Task: estimate the ωB97X-D3(BJ) result for the product complex of the gas-phase reaction Hf(N(CH3)2)4 + Si(NH2)4 → Hf(NHSi(NH2)3)(N(CH3)2)3 + HN(CH3)2 (singlet; second reactant: a molecular model of an amino group; surface modeled: silicon nitride).
Answer: separation of the hydrogen and nitrogen atoms between which the reaction forms a bond 1.01 Å and Mayer bond order for the hydrogen–nitrogen bond established in the course of the reaction 0.93

Q: What does ωB97X-D3(BJ) give for the reactant complex of the gas-phase protolysis Ti(N(CH3)2)4 + HCOOH → Ti(N(CH3)2)3(HCOO) + HN(CH3)2 (spin-zero state)?
A: The separation of the hydrogen and nitrogen atoms between which the reaction forms a bond is 1.61 Å and the Mayer bond order for the hydrogen–nitrogen bond established in the course of the reaction is 0.16.

Q: What does ωB97X-D3(BJ) give for the transition state of the gas-phase reaction MoCp2 + Si(NH2)4 → MoH(NHSi(NH2)3)Cp2 (triplet path; second reactant: a molecular model of an amino group; surface modeled: silicon nitride)?
A: The bond-breaking H···N distance is 1.42 Å, the Mayer bond index of the breaking H···N bond is 0.30, the incipient Mo–H bond distance is 1.72 Å, the MBO of the forming Mo–H bond is 0.62, the incipient Mo–N bond distance is 2.13 Å and the MBO of the forming Mo–N bond is 0.44.

Task: estimate the ωB97X-D3(BJ) result for the transition state of the gas-phase reaction Si(CH3)3(N(CH3)2) + Si(OH)(CH3)(OSiH3)2 → Si(CH3)(OSiH3)2(OSi(CH3)3) + HN(CH3)2 (singlet path; second reactant: a molecular model of a silanol beside a methyl; surface modeled: a low-k organosilicate).
Answer: incipient H–N bond distance 1.05 Å and MBO of the forming H–N bond 0.82

Task: estimate the ωB97X-D3(BJ) result for the reactant complex of the gas-phase reaction Ru(C2H5)Cp(CO) + cyclo[NHSiH2NHSiH2] → RuH(cyclo[NSiH2NHSiH2])(C2H5)Cp(CO) (singlet; second reactant: a molecular model of a silazane ring of two Si; surface modeled: silicon nitride).
Answer: H–N separation for the bond that undergoes scission in the reaction 1.00 Å, Mayer bond order of the reaction's scissile H–N bond 0.94, separation of the ruthenium and hydrogen atoms between which the reaction forms a bond 3.81 Å, Mayer bond order for the ruthenium–hydrogen bond established in the course of the reaction 0.00, separation of the ruthenium and nitrogen atoms between which the reaction forms a bond 3.50 Å and Mayer bond order for the ruthenium–nitrogen bond established in the course of the reaction 0.00

Q: What does ωB97X-D3(BJ) give for the transition state of the gas-phase reaction Mo(N(CH3)2)4 + SiH3NHSiH3 → Mo(N(SiH3)2)(N(CH3)2)3 + HN(CH3)2 (singlet path; second reactant: a molecular model of an imide bridge; surface modeled: silicon nitride)?
A: The incipient H–N bond distance is 1.33 Å and the MBO of the forming H–N bond is 0.39.

Task: estimate the ωB97X-D3(BJ) result for the gas-phase reaction Si(CH3)3(NHSi(CH3)3) + cyclo[NHSiH2NHSiH2] → Si(CH3)3(cyclo[NSiH2NHSiH2]) + Si(CH3)3(NH2) (second reactant: a molecular model of a silazane ring of two Si; surface modeled: silicon nitride) (remark: a structure keeps a stray imaginary mode).
Answer: r(H-N) for the reacting bond of reactant 2 1.00 Å and second-reactant Mayer bond order for the H–N bond that undergoes reaction 0.96

Task: estimate the ωB97X-D3(BJ) result for the SiH₃N(CH₃)₂ + HCl → SiH₃Cl + HN(CH₃)₂ protolysis transition state in the gas phase (singlet PES).
Answer: incipient H–N bond distance 1.13 Å and MBO of the forming H–N bond 0.64

Task: estimate the ωB97X-D3(BJ) result for the gas-phase TS connecting the reactants C₆H₅NH₂ and SiF(OSiH₃)₃ with the products HF and Si(OSiH₃)₃(NHC₆H₅) (singlet path; second reactant: a molecular model of a fluoride; surface modeled: silica).
Answer: bond-breaking H···N distance 1.07 Å, Mayer bond index of the breaking H···N bond 0.78, bond-breaking Si···F distance 2.40 Å, Mayer bond index of the breaking Si···F bond 0.23, incipient H–F bond distance 1.51 Å and MBO of the forming H–F bond 0.19

Task: estimate the ωB97X-D3(BJ) result for the transition state of the gas-phase reaction Ru(cyclo[CHCHCHCHN])(EtCp) + Si(OH)(NH2)3 → Ru(OSi(NH2)3)(EtCp) + cyclo[CHCHCHCHNH] (singlet path; second reactant: a molecular model of a silanol on nitride; surface modeled: silicon nitride) (remark: another of the model's groups binds in the highest saddle, which may lie too low).
Answer: incipient H–N bond distance 1.30 Å and MBO of the forming H–N bond 0.42

Q: What does ωB97X-D3(BJ) give for the gas-phase reaction CoCp(CO) + cyclo[NHSiH2NHSiH2] → CoH(cyclo[NSiH2NHSiH2])Cp(CO) (second reactant: a molecular model of a silazane ring of two Si; surface modeled: silicon nitride)?
A: The H···N distance for the cleaved bond in the product is 2.32 Å, the MBO of the broken H–N bond in the product is 0.00, the new Co–H bond length in the product is 1.44 Å, the BO_Mayer(Co–H) of the new bond in the product is 0.84, the new Co–N bond length in the product is 1.89 Å and the BO_Mayer(Co–N) of the new bond in the product is 0.79.

Q: What does ωB97X-D3(BJ) give for the gas-phase reaction C6H5NH2 + SiF(OSiH3)3 → HF + Si(OSiH3)3(NHC6H5) (second reactant: a molecular model of a fluoride; surface modeled: silica)?
A: The distance between the H and N atoms of the reacting bond in the first reactant is 1.01 Å, the first-reactant Mayer bond order for the H–N bond that undergoes reaction is 0.98, the r(Si-F) for the reacting bond of reactant 2 is 1.58 Å, the second-reactant Mayer bond order for the Si–F bond that undergoes reaction is 1.22 and the Hirshfeld charge q(Si) at the reaction centre of the second reactant is 0.63 e.

Task: estimate the ωB97X-D3(BJ) result for the reactant complex of the gas-phase addition Ta((CH3)3CN)(N(CH3)2)3 + NH3 → Ta((CH3)3CNH)(N(CH3)2)3(NH2) (spin-zero state).
Answer: H–N separation for the bond that undergoes scission in the reaction 1.01 Å, Mayer bond order of the reaction's scissile H–N bond 0.97, separation of the tantalum and nitrogen atoms between which the reaction forms a bond 2.44 Å, Mayer bond order for the tantalum–nitrogen bond established in the course of the reaction 0.32, separation of the hydrogen and nitrogen atoms between which the reaction forms a bond 2.77 Å and Mayer bond order for the hydrogen–nitrogen bond established in the course of the reaction 0.00

Q: What does ωB97X-D3(BJ) give for the product complex of the gas-phase reaction Hf(N(CH3)2)3Cp + SiH3OH → Hf(N(CH3)2)2(OSiH3)Cp + HN(CH3)2 (singlet; second reactant: a molecular model of a lone silanol, in its smallest model; surface modeled: silica)?
A: The separation of the hydrogen and nitrogen atoms between which the reaction forms a bond is 1.02 Å and the Mayer bond order for the hydrogen–nitrogen bond established in the course of the reaction is 0.94.

Q: What does ωB97X-D3(BJ) give for the transition state of the gas-phase addition RuOF4 + NH3 → Ru(NH2)(OH)F4 (triplet path) (remark: spin-contaminated)?
A: The bond-breaking H···N distance is 1.37 Å, the Mayer bond index of the breaking H···N bond is 0.39, the incipient Ru–N bond distance is 2.08 Å, the MBO of the forming Ru–N bond is 0.67, the incipient H–O bond distance is 1.12 Å and the MBO of the forming H–O bond is 0.58.

Task: estimate the ωB97X-D3(BJ) result for the gas-phase reaction Ru(chd)(CO)2 + Si(NH2)4 → RuH(NHSi(NH2)3)(chd)(CO)2 (second reactant: a molecular model of an amino group; surface modeled: silicon nitride; chd: 1,3-cyclohexadiene) (remark: a species has a lower, rearranged form; the path may end in a higher isomer of the product).
Answer: H···N distance for the cleaved bond in the product 3.66 Å, MBO of the broken H–N bond in the product 0.02, new Ru–H bond length in the product 1.61 Å, BO_Mayer(Ru–H) of the new bond in the product 0.77, new Ru–N bond length in the product 2.14 Å and BO_Mayer(Ru–N) of the new bond in the product 0.64

Task: estimate the ωB97X-D3(BJ) result for the transition state of the gas-phase reaction HN(CH3)2 + Si(OH)(OSiH3)3 → H2O + Si(OSiH3)3(N(CH3)2) (singlet path, step 1 of 2; second reactant: a molecular model of a lone silanol; surface modeled: silica).
Answer: H–N separation for the bond that undergoes scission in the reaction 1.03 Å, Mayer bond order of the reaction's scissile H–N bond 0.87, Si–O separation for the bond that undergoes scission in the reaction 2.29 Å, Mayer bond order of the reaction's scissile Si–O bond 0.26, separation of the hydrogen and oxygen atoms between which the reaction forms a bond 1.83 Å and Mayer bond order for the hydrogen–oxygen bond established in the course of the reaction 0.09

Q: What does ωB97X-D3(BJ) give for the gas-phase reaction Mo(MeCp)(CO)(NO) + Si(NH2)4 → MoH(NHSi(NH2)3)(MeCp)(CO)(NO) (second reactant: a molecular model of an amino group; surface modeled: silicon nitride)?
A: The H···N distance for the cleaved bond in the product is 3.53 Å, the MBO of the broken H–N bond in the product is 0.00, the new Mo–H bond length in the product is 1.69 Å, the BO_Mayer(Mo–H) of the new bond in the product is 0.77, the new Mo–N bond length in the product is 2.09 Å and the BO_Mayer(Mo–N) of the new bond in the product is 0.81.

Q: What does ωB97X-D3(BJ) give for the homogeneous gas reaction RuO₄ + NH₃ → RuO₃(NH₂)(OH) (addition route) (remark: a species has a lower, rearranged form)?
A: The H···N distance for the cleaved bond in the product is 3.15 Å, the MBO of the broken H–N bond in the product is 0.00, the new Ru–N bond length in the product is 1.91 Å, the BO_Mayer(Ru–N) of the new bond in the product is 1.10, the new H–O bond length in the product is 0.97 Å and the BO_Mayer(H–O) of the new bond in the product is 0.95.

Task: estimate the ωB97X-D3(BJ) result for the gas-phase reaction C6H5NH2 + cyclo[OSiH2OSiH2OSiH2] → C6H5NHSiH2OSiH2OSiH2OH (second reactant: a molecular model of a siloxane ring of three Si; surface modeled: silica).
Answer: H···N distance for the cleaved bond in the product 4.04 Å, MBO of the broken H–N bond in the product 0.00, new H–O bond length in the product 0.97 Å, BO_Mayer(H–O) of the new bond in the product 0.91, new Si–N bond length in the product 1.73 Å and BO_Mayer(Si–N) of the new bond in the product 1.10

Q: What does ωB97X-D3(BJ) give for the transition state of the gas-phase reaction Si(CH3)3(NHSi(CH3)3) + SiF(OH)(OSiH3)2 → Si(CH3)3(OSiF(OSiH3)2) + Si(CH3)3(NH2) (singlet path; second reactant: a molecular model of a silanol beside a fluoride; surface modeled: silica)?
A: The incipient H–N bond distance is 1.04 Å and the MBO of the forming H–N bond is 0.83.

Q: What does ωB97X-D3(BJ) give for the SiH₃N(CH₃)₂ + HI → SiH₃I + HN(CH₃)₂ protolysis transition state in the gas phase (singlet channel, step 2 out of 2)?
A: The separation of the hydrogen and nitrogen atoms between which the reaction forms a bond is 1.02 Å and the Mayer bond order for the hydrogen–nitrogen bond established in the course of the reaction is 0.91.

Task: estimate the ωB97X-D3(BJ) result for the reactant complex of the gas-phase reaction Mo(MeCp)(CO)(NO) + Si(NH2)4 → MoH(NHSi(NH2)3)(MeCp)(CO)(NO) (singlet; second reactant: a molecular model of an amino group; surface modeled: silicon nitride).
Answer: H–N separation for the bond that undergoes scission in the reaction 1.02 Å, Mayer bond order of the reaction's scissile H–N bond 0.91, separation of the molybdenum and hydrogen atoms between which the reaction forms a bond 2.74 Å, Mayer bond order for the molybdenum–hydrogen bond established in the course of the reaction 0.03, separation of the molybdenum and nitrogen atoms between which the reaction forms a bond 2.26 Å and Mayer bond order for the molybdenum–nitrogen bond established in the course of the reaction 0.44

Task: estimate the ωB97X-D3(BJ) result for the gas-phase reaction Ru(dmbd)(CO)2 + SiH3NHSiH3 → RuH(N(SiH3)2)(dmbd)(CO)2 (second reactant: a molecular model of an imide bridge; surface modeled: silicon nitride; dmbd: 2,3-dimethylbutadiene) (remark: the new group bends back onto the metal, which a surface may not allow).
Answer: H···N distance for the cleaved bond in the product 2.79 Å, MBO of the broken H–N bond in the product 0.00, new Ru–H bond length in the product 1.59 Å, BO_Mayer(Ru–H) of the new bond in the product 0.84, new Ru–N bond length in the product 2.15 Å and BO_Mayer(Ru–N) of the new bond in the product 0.45